Formula	Symmetry	Theory	Average electron effective mass [m_e]
Cs<sub>2</sub>TlYF<sub>6</sub>	Fm-3m	DFT-r2SCAN	0.85